Relaxed structures from a DFT study of the etch step (*O)2SiF2 + ClF3(g) → (*O)SiF3 + *OClF2 (ClF3 breaking the Si-O back bond) on amorphous SiO2 with 4.1 F per nm²

They can include metastable forms, forms that only their symmetry keeps from distorting, and reference structures, such as a clean host or a free molecule. Many lattices were held, and may come from another functional. Learned potentials proposed many of the starting structures, and made any amorphous part.

A slab (1 Cl, 9 F, 6 H, 54 O and 29 Si atoms), relaxed in r2SCAN+rVV10 with the first 34 atoms held:
99
Lattice="12.0481 0 0 -0.1842 12.0409 0 0 0 27.5" pbc="T T F"
H 6.495 8.504 6
H 1.397 2.37 6.221
H 5.891 4.253 6.189
H 11.44 11.547 6.235
O 0.269 11.591 6.618
O 0.771 2.226 6.933
O 8.161 3.645 7.092
H 10.633 4.226 7.212
Si 6.606 3.958 7.436
Si 6.571 8.685 7.449
Si 0.771 0.764 7.654
O 7.192 10.182 7.743
H 2.94 4.14 7.884
Si 9.444 3.98 8.027
O 5.941 2.668 8.148
O 7.549 7.546 8.092
O 5.076 8.57 8.086
O 2.237 0.405 8.21
O 6.488 5.182 8.481
O 9.145 0.083 8.704
O 11.695 0.874 8.784
O 9.067 5.368 8.81
O 3.884 10.753 8.875
O 9.703 2.679 8.951
Si 7.654 6.183 8.968
Si 7.948 10.878 9
Si 3.326 0.06 9.347
Si 10.2 1.178 9.301
Si 4.285 9.267 9.312
O 8.806 9.659 9.647
O 2.968 8.441 9.835
O 6.863 11.426 10.101
O 5.329 9.28 10.562
O 2.308 11.819 10.685
Si 3.01 4.295 9.329
O 2.993 5.89 9.467
O 4.469 1.166 9.661
Si 5.358 2.519 9.661
O 4.383 3.754 9.989
O 1.807 3.577 10.147
O 7.324 6.45 10.524
Si 2.843 7.024 10.576
O 6.535 2.628 10.784
O 10.347 1.092 10.902
Si 9.179 9.483 11.225
O 1.399 6.801 11.289
O 10.66 10.025 11.502
O 11.742 3.278 11.554
O 4.123 7.03 11.584
O 9.054 3.186 11.73
Si 1.311 3.308 11.669
O 9.012 7.968 11.747
Si 7.1 11.502 11.707
Si 10.461 2.366 11.907
Si 4.972 8.391 11.918
Si 7.619 2.457 11.973
Si 7.672 7.08 11.966
Si 2.004 0.284 12.138
O 7.95 0.878 12.063
O 8.142 10.355 12.101
O 1.967 1.918 12.221
O 0.318 11.814 12.359
O 6.405 7.942 12.506
O 1.72 4.576 12.63
Si 1.182 6.113 12.747
O 5.83 11.373 12.71
Si 11.408 10.609 12.808
O 4 9.253 12.877
O 8.001 5.926 13.042
O 2.748 11.606 13.259
O 10.716 1.826 13.396
O 11.712 6.09 13.354
O 0.226 9.355 13.351
O 7.129 2.853 13.471
O 1.923 7.179 13.739
O 10.354 11.252 13.88
Si 3.364 10.274 13.962
F 9.339 4.204 14.435
Si 1.135 8.478 14.367
Si 5.881 11.435 14.351
Si 10.254 0.71 14.456
Si 8.589 5.597 14.491
O 8.727 1.052 14.841
Si 7.375 1.94 14.806
F 7.159 10.656 14.835
O 6.145 0.901 14.89
Si 11.33 6.46 14.904
O 2.277 9.492 14.886
O 4.557 10.751 14.935
O 9.725 6.651 14.985
F 7.273 8.047 15.143
O 0.059 7.803 15.394
F 7.465 5.47 15.565
F 11.129 0.863 15.752
F 11.761 5.272 15.838
F 7.328 2.864 16.065
Cl 8.207 8.49 16.552
F 6.855 9.12 17.159
F 9.021 8.982 17.973

A slab (1 Cl, 9 F, 6 H, 54 O and 29 Si atoms), relaxed in r2SCAN+rVV10 with the first 34 atoms held:
99
Lattice="12.0481 0 0 -0.1842 12.0409 0 0 0 27.5" pbc="T T F"
H 6.495 8.504 6
H 1.397 2.37 6.221
H 5.891 4.253 6.189
H 11.44 11.547 6.235
O 0.269 11.591 6.618
O 0.771 2.226 6.933
O 8.161 3.645 7.092
H 10.633 4.226 7.212
Si 6.606 3.958 7.436
Si 6.571 8.685 7.449
Si 0.771 0.764 7.654
O 7.192 10.182 7.743
H 2.94 4.14 7.884
Si 9.444 3.98 8.027
O 5.941 2.668 8.148
O 7.549 7.546 8.092
O 5.076 8.57 8.086
O 2.237 0.405 8.21
O 6.488 5.182 8.481
O 9.145 0.083 8.704
O 11.695 0.874 8.784
O 9.067 5.368 8.81
O 3.884 10.753 8.875
O 9.703 2.679 8.951
Si 7.654 6.183 8.968
Si 7.948 10.878 9
Si 3.326 0.06 9.347
Si 10.2 1.178 9.301
Si 4.285 9.267 9.312
O 8.806 9.659 9.647
O 2.968 8.441 9.835
O 6.863 11.426 10.101
O 5.329 9.28 10.562
O 2.308 11.819 10.685
Si 3.014 4.301 9.333
O 2.999 5.896 9.476
O 4.47 1.166 9.662
Si 5.361 2.518 9.668
O 4.388 3.756 9.988
O 1.813 3.596 10.164
O 7.27 6.463 10.507
Si 2.829 7.027 10.586
O 6.519 2.621 10.822
O 10.334 1.077 10.903
Si 9.192 9.45 11.221
O 1.377 6.799 11.282
O 11.715 3.273 11.516
O 10.69 9.933 11.521
O 4.112 7.042 11.595
O 9.045 3.182 11.727
Si 1.28 3.322 11.673
O 8.973 7.932 11.72
Si 7.118 11.482 11.705
Si 10.449 2.36 11.897
Si 7.61 7.093 11.945
Si 4.942 8.415 11.917
Si 7.621 2.444 11.997
Si 1.994 0.285 12.136
O 7.944 0.864 12.085
O 8.183 10.354 12.094
O 1.921 1.92 12.22
O 0.326 11.761 12.35
O 6.381 7.998 12.521
O 1.624 4.591 12.655
O 5.859 11.309 12.71
Si 1.132 6.149 12.761
O 3.961 9.287 12.85
Si 11.423 10.556 12.821
O 7.789 5.913 13.036
O 2.752 11.644 13.271
O 10.703 1.84 13.394
O 11.664 6.213 13.378
O 0.233 9.328 13.43
O 7.218 2.83 13.53
O 1.965 7.189 13.703
O 10.355 11.244 13.846
Si 3.368 10.304 13.961
Si 5.926 11.352 14.349
Si 10.297 0.693 14.449
Si 1.207 8.462 14.407
F 5.849 4.979 14.544
Si 7.225 5.724 14.524
O 9.765 7.578 14.683
Si 7.418 1.878 14.847
Si 11.162 6.75 14.847
F 7.155 10.496 14.832
O 6.215 0.815 14.878
O 8.786 1.02 14.9
O 2.318 9.51 14.906
O 4.573 10.735 14.931
F 6.946 7.094 15.255
F 8.31 4.976 15.361
O 0.243 7.74 15.492
F 11.228 0.839 15.705
F 10.999 5.519 15.808
F 7.295 2.76 16.131
Cl 9.043 8.454 16.104
F 10.271 9.517 16.114
F 8.363 9.351 17.413

A slab (1 Cl, 9 F, 6 H, 54 O and 29 Si atoms), relaxed in r2SCAN+rVV10 with the first 34 atoms held:
99
Lattice="12.0481 0 0 -0.1842 12.0409 0 0 0 27.5" pbc="T T F"
H 6.495 8.504 6
H 1.397 2.37 6.221
H 5.891 4.253 6.189
H 11.44 11.547 6.235
O 0.269 11.591 6.618
O 0.771 2.226 6.933
O 8.161 3.645 7.092
H 10.633 4.226 7.212
Si 6.606 3.958 7.436
Si 6.571 8.685 7.449
Si 0.771 0.764 7.654
O 7.192 10.182 7.743
H 2.94 4.14 7.884
Si 9.444 3.98 8.027
O 5.941 2.668 8.148
O 7.549 7.546 8.092
O 5.076 8.57 8.086
O 2.237 0.405 8.21
O 6.488 5.182 8.481
O 9.145 0.083 8.704
O 11.695 0.874 8.784
O 9.067 5.368 8.81
O 3.884 10.753 8.875
O 9.703 2.679 8.951
Si 7.654 6.183 8.968
Si 7.948 10.878 9
Si 3.326 0.06 9.347
Si 10.2 1.178 9.301
Si 4.285 9.267 9.312
O 8.806 9.659 9.647
O 2.968 8.441 9.835
O 6.863 11.426 10.101
O 5.329 9.28 10.562
O 2.308 11.819 10.685
Si 3.013 4.297 9.328
O 3.003 5.894 9.471
O 4.468 1.167 9.661
Si 5.359 2.519 9.663
O 4.392 3.762 9.97
O 1.81 3.591 10.153
O 7.312 6.454 10.522
Si 2.837 7.026 10.576
O 6.538 2.626 10.783
O 10.336 1.089 10.903
Si 9.188 9.485 11.221
O 1.389 6.81 11.277
O 11.729 3.274 11.533
O 10.668 10.026 11.487
O 4.125 7.03 11.594
O 9.044 3.184 11.742
Si 1.298 3.313 11.668
O 9.018 7.967 11.737
Si 7.101 11.496 11.71
Si 10.452 2.365 11.906
Si 4.973 8.407 11.927
Si 7.609 2.45 11.982
Si 7.676 7.087 11.955
Si 2 0.293 12.135
O 7.944 0.873 12.069
O 8.152 10.353 12.099
O 1.95 1.924 12.218
O 0.312 11.824 12.342
O 6.412 7.956 12.509
O 1.66 4.592 12.633
Si 1.133 6.131 12.734
O 5.844 11.342 12.724
Si 11.412 10.614 12.794
F 4.39 3.651 12.892
O 3.984 9.265 12.864
O 7.992 5.931 13.032
O 11.662 6.139 13.328
O 0.238 9.363 13.326
O 2.735 11.613 13.261
O 10.715 1.834 13.398
O 7.129 2.833 13.487
Cl 4.581 5.184 13.689
O 1.898 7.177 13.728
O 10.359 11.254 13.867
Si 3.351 10.28 13.962
Si 1.126 8.485 14.359
Si 5.894 11.384 14.368
Si 10.268 0.708 14.455
F 9.242 4.226 14.533
Si 8.553 5.647 14.506
F 4.767 6.648 14.578
Si 7.383 1.919 14.817
O 6.186 0.845 14.914
O 8.745 1.046 14.857
Si 11.288 6.506 14.886
O 2.269 9.493 14.883
F 7.122 10.527 14.853
O 4.542 10.744 14.937
O 9.689 6.7 14.963
F 4.719 4.378 15.077
O 0.041 7.83 15.383
F 7.372 5.666 15.527
F 11.157 0.853 15.742
F 11.727 5.303 15.801
F 7.309 2.863 16.063

A slab (1 Cl, 9 F, 6 H, 54 O and 29 Si atoms), relaxed in r2SCAN+rVV10 with the first 34 atoms held:
99
Lattice="12.0481 0 0 -0.1842 12.0409 0 0 0 27.5" pbc="T T F"
H 6.495 8.504 6
H 1.397 2.37 6.221
H 5.891 4.253 6.189
H 11.44 11.547 6.235
O 0.269 11.591 6.618
O 0.771 2.226 6.933
O 8.161 3.645 7.092
H 10.633 4.226 7.212
Si 6.606 3.958 7.436
Si 6.571 8.685 7.449
Si 0.771 0.764 7.654
O 7.192 10.182 7.743
H 2.94 4.14 7.884
Si 9.444 3.98 8.027
O 5.941 2.668 8.148
O 7.549 7.546 8.092
O 5.076 8.57 8.086
O 2.237 0.405 8.21
O 6.488 5.182 8.481
O 9.145 0.083 8.704
O 11.695 0.874 8.784
O 9.067 5.368 8.81
O 3.884 10.753 8.875
O 9.703 2.679 8.951
Si 7.654 6.183 8.968
Si 7.948 10.878 9
Si 3.326 0.06 9.347
Si 10.2 1.178 9.301
Si 4.285 9.267 9.312
O 8.806 9.659 9.647
O 2.968 8.441 9.835
O 6.863 11.426 10.101
O 5.329 9.28 10.562
O 2.308 11.819 10.685
Si 3.015 4.297 9.328
O 3.014 5.892 9.476
O 4.475 1.161 9.652
Si 5.361 2.514 9.666
O 4.378 3.744 10
O 1.794 3.593 10.129
O 7.299 6.454 10.519
Si 2.846 7.026 10.581
O 6.554 2.641 10.772
O 10.339 1.093 10.902
Si 9.18 9.474 11.222
O 1.4 6.799 11.286
O 11.702 3.314 11.512
O 10.666 9.992 11.495
Si 1.268 3.321 11.638
O 4.122 7.041 11.599
O 9.043 3.188 11.739
O 9 7.958 11.738
Si 7.1 11.493 11.71
Si 10.451 2.375 11.897
Si 4.968 8.406 11.928
Si 7.615 2.446 11.975
Si 7.657 7.079 11.957
Si 1.979 0.29 12.124
O 7.947 0.871 12.068
O 8.153 10.353 12.099
O 1.885 1.923 12.195
O 0.291 11.81 12.308
O 6.401 7.95 12.526
O 1.689 4.573 12.619
Si 1.169 6.118 12.747
O 5.849 11.342 12.729
F 4.584 1.913 12.817
Si 11.416 10.596 12.789
O 3.999 9.273 12.885
O 7.979 5.917 13.027
O 11.699 6.108 13.347
O 0.254 9.359 13.332
O 2.685 11.6 13.264
O 10.738 1.842 13.384
O 7.16 2.835 13.489
O 1.923 7.175 13.736
Cl 4.228 3.266 13.887
O 10.372 11.25 13.865
Si 3.342 10.292 13.965
Si 10.306 0.711 14.444
Si 1.141 8.477 14.365
Si 5.89 11.4 14.369
Si 8.544 5.67 14.506
F 9.218 4.243 14.568
F 3.26 2.279 14.705
Si 7.429 1.922 14.821
O 6.231 0.851 14.936
O 8.79 1.056 14.864
Si 11.292 6.5 14.888
O 9.694 6.721 14.928
O 2.28 9.485 14.897
F 7.095 10.513 14.862
O 4.519 10.8 14.937
F 3.8 4.517 14.952
O 0.054 7.819 15.384
F 7.363 5.736 15.528
F 11.213 0.858 15.719
F 11.68 5.305 15.834
F 7.337 2.877 16.059

A slab (1 Cl, 9 F, 6 H, 54 O and 29 Si atoms), relaxed in r2SCAN+rVV10 with the first 34 atoms held:
99
Lattice="12.0481 0 0 -0.1842 12.0409 0 0 0 27.5" pbc="T T F"
H 6.495 8.504 6
H 1.397 2.37 6.221
H 5.891 4.253 6.189
H 11.44 11.547 6.235
O 0.269 11.591 6.618
O 0.771 2.226 6.933
O 8.161 3.645 7.092
H 10.633 4.226 7.212
Si 6.606 3.958 7.436
Si 6.571 8.685 7.449
Si 0.771 0.764 7.654
O 7.192 10.182 7.743
H 2.94 4.14 7.884
Si 9.444 3.98 8.027
O 5.941 2.668 8.148
O 7.549 7.546 8.092
O 5.076 8.57 8.086
O 2.237 0.405 8.21
O 6.488 5.182 8.481
O 9.145 0.083 8.704
O 11.695 0.874 8.784
O 9.067 5.368 8.81
O 3.884 10.753 8.875
O 9.703 2.679 8.951
Si 7.654 6.183 8.968
Si 7.948 10.878 9
Si 3.326 0.06 9.347
Si 10.2 1.178 9.301
Si 4.285 9.267 9.312
O 8.806 9.659 9.647
O 2.968 8.441 9.835
O 6.863 11.426 10.101
O 5.329 9.28 10.562
O 2.308 11.819 10.685
Si 3.011 4.297 9.33
O 3.001 5.892 9.474
O 4.471 1.164 9.66
Si 5.36 2.516 9.663
O 4.382 3.749 9.99
O 1.802 3.59 10.149
O 7.301 6.464 10.516
Si 2.848 7.026 10.582
O 6.535 2.621 10.79
O 10.344 1.095 10.902
Si 9.183 9.478 11.222
O 1.407 6.806 11.301
O 10.664 10.022 11.486
O 11.735 3.279 11.555
O 4.129 7.036 11.59
Si 1.304 3.316 11.67
O 9.007 7.962 11.74
Si 7.104 11.492 11.71
O 9.046 3.182 11.759
Si 10.458 2.362 11.915
Si 4.97 8.401 11.923
Si 7.613 2.44 11.985
Si 7.659 7.084 11.955
Si 2.002 0.295 12.132
O 7.959 0.865 12.058
O 8.149 10.347 12.102
O 1.97 1.928 12.216
O 0.311 11.833 12.33
O 6.406 7.958 12.525
O 1.709 4.58 12.638
O 5.85 11.35 12.731
Si 1.176 6.117 12.758
Si 11.421 10.615 12.782
O 3.99 9.262 12.876
O 7.969 5.914 13.017
O 0.266 9.367 13.293
O 2.735 11.616 13.26
O 10.722 1.82 13.399
O 11.705 6.112 13.354
O 7.107 2.8 13.486
O 1.919 7.178 13.757
O 10.382 11.242 13.874
Si 3.353 10.286 13.962
Si 1.134 8.493 14.346
Si 5.904 11.366 14.376
Si 10.286 0.697 14.468
Si 8.524 5.679 14.501
F 9.184 4.248 14.583
Si 7.395 1.905 14.826
F 7.111 10.472 14.845
O 6.213 0.817 14.943
O 8.763 1.044 14.861
Si 11.277 6.518 14.885
O 9.68 6.737 14.89
O 2.266 9.504 14.887
O 4.54 10.747 14.942
O 0.017 7.868 15.362
F 7.354 5.781 15.53
F 11.199 0.87 15.732
F 11.674 5.345 15.849
F 7.312 2.862 16.061
F 9.437 10.762 16.728
Cl 9.882 9.147 17.136
F 10.215 7.532 17.639
F 8.597 9.112 18.105

A slab (1 Cl, 9 F, 6 H, 54 O and 29 Si atoms), relaxed in r2SCAN+rVV10 with the first 34 atoms held:
99
Lattice="12.0481 0 0 -0.1842 12.0409 0 0 0 27.5" pbc="T T F"
H 6.495 8.504 6
H 1.397 2.37 6.221
H 5.891 4.253 6.189
H 11.44 11.547 6.235
O 0.269 11.591 6.618
O 0.771 2.226 6.933
O 8.161 3.645 7.092
H 10.633 4.226 7.212
Si 6.606 3.958 7.436
Si 6.571 8.685 7.449
Si 0.771 0.764 7.654
O 7.192 10.182 7.743
H 2.94 4.14 7.884
Si 9.444 3.98 8.027
O 5.941 2.668 8.148
O 7.549 7.546 8.092
O 5.076 8.57 8.086
O 2.237 0.405 8.21
O 6.488 5.182 8.481
O 9.145 0.083 8.704
O 11.695 0.874 8.784
O 9.067 5.368 8.81
O 3.884 10.753 8.875
O 9.703 2.679 8.951
Si 7.654 6.183 8.968
Si 7.948 10.878 9
Si 3.326 0.06 9.347
Si 10.2 1.178 9.301
Si 4.285 9.267 9.312
O 8.806 9.659 9.647
O 2.968 8.441 9.835
O 6.863 11.426 10.101
O 5.329 9.28 10.562
O 2.308 11.819 10.685
Si 3.014 4.299 9.33
O 3.014 5.894 9.473
O 4.473 1.163 9.66
Si 5.359 2.516 9.662
O 4.383 3.748 9.991
O 1.802 3.593 10.144
O 7.304 6.459 10.518
Si 2.85 7.026 10.583
O 6.537 2.621 10.786
O 10.348 1.099 10.902
Si 9.181 9.479 11.222
O 1.404 6.796 11.288
O 10.661 10.022 11.488
O 11.736 3.29 11.551
O 4.125 7.042 11.598
Si 1.307 3.319 11.666
O 9.007 7.963 11.739
Si 7.107 11.497 11.708
O 9.049 3.187 11.751
Si 10.462 2.371 11.909
Si 4.965 8.407 11.929
Si 7.618 2.445 11.976
Si 7.659 7.087 11.956
Si 1.995 0.293 12.131
O 7.966 0.87 12.053
O 8.144 10.346 12.104
O 1.958 1.926 12.21
O 0.307 11.82 12.336
O 6.408 7.965 12.522
O 1.719 4.578 12.633
O 5.85 11.371 12.729
Si 1.184 6.117 12.751
O 3.981 9.299 12.846
Si 11.415 10.605 12.791
O 7.981 5.924 13.024
O 0.238 9.35 13.317
O 2.726 11.627 13.264
O 10.725 1.831 13.399
O 11.713 6.096 13.352
O 7.111 2.811 13.477
O 1.927 7.185 13.737
O 10.366 11.245 13.869
Si 3.34 10.287 13.957
Si 1.133 8.481 14.356
Si 5.876 11.399 14.368
Si 10.279 0.702 14.451
F 9.242 4.215 14.514
Si 8.562 5.639 14.487
O 8.752 1.035 14.845
Si 7.397 1.918 14.815
O 6.202 0.843 14.943
Si 11.301 6.493 14.89
O 9.699 6.696 14.929
O 2.255 9.51 14.883
F 7.066 10.483 14.871
O 4.518 10.779 14.938
F 4.846 7.821 15.146
O 0.048 7.823 15.378
F 7.396 5.663 15.53
F 11.159 0.847 15.744
F 11.693 5.308 15.847
F 7.34 2.87 16.054
Cl 6.044 8.181 16.36
F 5.449 6.945 17.198
F 7.181 8.416 17.61

A slab (1 Cl, 9 F, 6 H, 54 O and 29 Si atoms), relaxed in r2SCAN+rVV10 with the first 34 atoms held:
99
Lattice="12.0481 0 0 -0.1842 12.0409 0 0 0 27.5" pbc="T T F"
H 6.495 8.504 6
H 1.397 2.37 6.221
H 5.891 4.253 6.189
H 11.44 11.547 6.235
O 0.269 11.591 6.618
O 0.771 2.226 6.933
O 8.161 3.645 7.092
H 10.633 4.226 7.212
Si 6.606 3.958 7.436
Si 6.571 8.685 7.449
Si 0.771 0.764 7.654
O 7.192 10.182 7.743
H 2.94 4.14 7.884
Si 9.444 3.98 8.027
O 5.941 2.668 8.148
O 7.549 7.546 8.092
O 5.076 8.57 8.086
O 2.237 0.405 8.21
O 6.488 5.182 8.481
O 9.145 0.083 8.704
O 11.695 0.874 8.784
O 9.067 5.368 8.81
O 3.884 10.753 8.875
O 9.703 2.679 8.951
Si 7.654 6.183 8.968
Si 7.948 10.878 9
Si 3.326 0.06 9.347
Si 10.2 1.178 9.301
Si 4.285 9.267 9.312
O 8.806 9.659 9.647
O 2.968 8.441 9.835
O 6.863 11.426 10.101
O 5.329 9.28 10.562
O 2.308 11.819 10.685
Si 3.033 4.276 9.339
O 3.007 5.876 9.489
O 4.444 1.168 9.629
Si 5.377 2.484 9.668
O 4.409 3.738 9.999
O 1.817 3.57 10.154
O 7.335 6.531 10.518
Si 2.842 7.02 10.582
O 6.539 2.388 10.768
O 10.343 1.074 10.9
Si 9.251 9.567 11.206
O 1.402 6.801 11.309
O 10.765 10.013 11.445
O 11.745 3.222 11.585
O 4.134 7.035 11.589
Si 1.309 3.29 11.671
Si 7.162 11.602 11.708
O 9.084 3.2 11.84
O 9.045 8.052 11.762
Si 10.444 2.32 11.941
Si 7.671 7.253 11.895
Si 4.94 8.419 11.908
Si 2.053 0.292 12.149
O 7.972 0.966 12.101
Si 7.556 2.601 12.083
F 6.853 4.258 12.106
O 8.257 10.472 12.077
O 1.998 1.919 12.231
O 0.389 11.779 12.4
O 6.389 7.998 12.529
O 1.712 4.563 12.631
Si 1.189 6.099 12.765
O 3.959 9.272 12.844
Si 11.508 10.534 12.785
O 5.93 11.333 12.752
O 8.115 6.147 13.122
O 0.305 9.251 13.286
O 2.822 11.652 13.275
O 10.733 1.742 13.416
O 11.731 6.097 13.429
O 7.264 2.628 13.729
O 1.989 7.134 13.749
Cl 6.915 5.381 13.814
O 10.466 11.121 13.888
Si 3.39 10.297 13.964
Si 1.21 8.446 14.365
Si 6.005 11.233 14.39
Si 10.423 0.58 14.481
F 7.165 10.242 14.777
O 2.299 9.513 14.878
O 4.61 10.661 14.936
O 8.936 0.83 15.027
Si 7.568 1.688 14.997
Si 11.532 6.375 15.032
O 6.385 0.604 15.117
F 6.783 6.36 15.148
O 0.184 7.791 15.444
O 9.979 6.407 15.465
F 11.434 0.747 15.676
F 0.188 5.201 15.813
F 7.541 2.632 16.255
F 8.401 8.108 16.649
Si 9.259 6.817 16.85
F 8.338 5.651 17.332
F 10.338 7.093 17.951

A slab (1 Cl, 9 F, 6 H, 54 O and 29 Si atoms), relaxed in r2SCAN+rVV10 with the first 34 atoms held:
99
Lattice="12.0481 0 0 -0.1842 12.0409 0 0 0 27.5" pbc="T T F"
H 6.495 8.504 6
H 1.397 2.37 6.221
H 5.891 4.253 6.189
H 11.44 11.547 6.235
O 0.269 11.591 6.618
O 0.771 2.226 6.933
O 8.161 3.645 7.092
H 10.633 4.226 7.212
Si 6.606 3.958 7.436
Si 6.571 8.685 7.449
Si 0.771 0.764 7.654
O 7.192 10.182 7.743
H 2.94 4.14 7.884
Si 9.444 3.98 8.027
O 5.941 2.668 8.148
O 7.549 7.546 8.092
O 5.076 8.57 8.086
O 2.237 0.405 8.21
O 6.488 5.182 8.481
O 9.145 0.083 8.704
O 11.695 0.874 8.784
O 9.067 5.368 8.81
O 3.884 10.753 8.875
O 9.703 2.679 8.951
Si 7.654 6.183 8.968
Si 7.948 10.878 9
Si 3.326 0.06 9.347
Si 10.2 1.178 9.301
Si 4.285 9.267 9.312
O 8.806 9.659 9.647
O 2.968 8.441 9.835
O 6.863 11.426 10.101
O 5.329 9.28 10.562
O 2.308 11.819 10.685
Si 3.037 4.277 9.34
O 3.013 5.877 9.495
O 4.44 1.168 9.627
Si 5.375 2.481 9.662
O 4.413 3.736 9.999
O 1.824 3.57 10.16
O 7.307 6.518 10.512
Si 2.84 7.022 10.586
O 6.543 2.363 10.75
O 10.37 1.081 10.899
Si 9.253 9.549 11.206
O 1.397 6.789 11.31
O 10.764 9.985 11.495
O 11.745 3.249 11.589
O 4.13 7.045 11.597
Si 1.31 3.295 11.676
O 9.057 8.013 11.69
Si 7.176 11.601 11.712
O 9.091 3.209 11.814
Si 10.451 2.333 11.934
Si 7.678 7.238 11.882
Si 4.957 8.418 11.911
Si 7.568 2.595 12.044
F 6.855 4.258 12.045
O 8.01 0.965 12.074
O 8.244 10.444 12.077
Si 2.053 0.28 12.153
O 1.964 1.906 12.233
O 0.42 11.707 12.449
O 6.405 7.99 12.525
O 1.73 4.563 12.64
Si 1.221 6.105 12.783
Si 11.488 10.506 12.847
O 5.96 11.38 12.792
O 4.012 9.292 12.865
O 8.126 6.114 13.093
O 2.865 11.676 13.26
O 10.731 1.762 13.414
O 0.212 9.206 13.435
O 11.795 6.099 13.517
O 7.25 2.639 13.677
O 2.055 7.167 13.708
Cl 6.917 5.339 13.765
O 10.433 11.154 13.901
Si 3.422 10.325 13.962
F 8.727 8.561 14.335
Si 1.265 8.429 14.404
Si 5.99 11.335 14.432
Si 10.397 0.613 14.486
O 2.327 9.541 14.864
F 7.162 10.403 14.914
O 8.903 0.876 15.018
Si 7.552 1.758 14.982
O 4.609 10.722 14.96
O 6.332 0.721 15.143
F 6.815 6.265 15.139
Si 11.565 6.392 15.117
O 10.033 6.722 15.5
O 0.403 7.684 15.563
F 11.391 0.786 15.693
Si 9.247 8.106 15.741
F -0.055 5.11 15.912
F 7.559 2.755 16.199
F 10.163 9.236 16.316
F 8.065 7.897 16.736

A slab (1 Cl, 9 F, 6 H, 54 O and 29 Si atoms), relaxed in r2SCAN+rVV10 with the first 34 atoms held:
99
Lattice="12.0481 0 0 -0.1842 12.0409 0 0 0 27.5" pbc="T T F"
H 6.495 8.504 6
H 1.397 2.37 6.221
H 5.891 4.253 6.189
H 11.44 11.547 6.235
O 0.269 11.591 6.618
O 0.771 2.226 6.933
O 8.161 3.645 7.092
H 10.633 4.226 7.212
Si 6.606 3.958 7.436
Si 6.571 8.685 7.449
Si 0.771 0.764 7.654
O 7.192 10.182 7.743
H 2.94 4.14 7.884
Si 9.444 3.98 8.027
O 5.941 2.668 8.148
O 7.549 7.546 8.092
O 5.076 8.57 8.086
O 2.237 0.405 8.21
O 6.488 5.182 8.481
O 9.145 0.083 8.704
O 11.695 0.874 8.784
O 9.067 5.368 8.81
O 3.884 10.753 8.875
O 9.703 2.679 8.951
Si 7.654 6.183 8.968
Si 7.948 10.878 9
Si 3.326 0.06 9.347
Si 10.2 1.178 9.301
Si 4.285 9.267 9.312
O 8.806 9.659 9.647
O 2.968 8.441 9.835
O 6.863 11.426 10.101
O 5.329 9.28 10.562
O 2.308 11.819 10.685
Si 3.041 4.267 9.341
O 3.015 5.868 9.493
O 4.444 1.167 9.626
Si 5.387 2.477 9.672
O 4.417 3.732 10.006
O 1.819 3.559 10.15
O 7.339 6.529 10.526
Si 2.852 7.018 10.579
O 6.552 2.36 10.766
O 10.33 1.068 10.901
Si 9.252 9.556 11.208
O 1.416 6.799 11.315
O 10.771 9.986 11.444
O 11.749 3.212 11.599
O 4.145 7.035 11.587
Si 1.315 3.281 11.669
Si 7.158 11.593 11.707
O 9.082 3.188 11.833
O 9.033 8.045 11.788
Si 10.441 2.31 11.947
Si 7.649 7.26 11.908
Si 4.927 8.436 11.906
Si 7.552 2.606 12.105
F 6.82 4.23 12.08
O 8.277 10.487 12.072
Si 2.052 0.285 12.15
O 7.929 0.96 12.159
O 1.997 1.911 12.234
O 0.39 11.761 12.394
O 6.385 8.054 12.516
O 1.748 4.554 12.619
O 5.917 11.261 12.72
Si 1.227 6.089 12.767
O 3.916 9.269 12.827
Si 11.511 10.516 12.783
O 7.944 6.151 13.195
O 0.313 9.233 13.28
O 2.822 11.658 13.283
O 10.724 1.71 13.412
O 11.784 6.062 13.458
Cl 6.6 5.465 13.703
O 7.326 2.684 13.769
O 2.014 7.133 13.758
O 10.474 11.098 13.891
Si 3.38 10.295 13.963
Si 1.219 8.443 14.364
Si 6.001 11.201 14.356
Si 10.412 0.556 14.482
F 7.169 10.231 14.776
F 6.216 6.525 14.904
O 2.293 9.519 14.887
O 4.616 10.626 14.925
O 6.358 0.6 15.021
O 8.92 0.778 15.025
Si 7.567 1.662 14.989
Si 11.678 6.313 15.076
F 9.784 3.594 15.529
O 0.199 7.787 15.452
O 10.173 6.136 15.615
F 11.419 0.731 15.681
F 0.512 5.212 15.791
F 7.47 2.485 16.33
Si 9.46 4.897 16.347
F 7.922 5.165 16.353
F 9.955 4.715 17.815
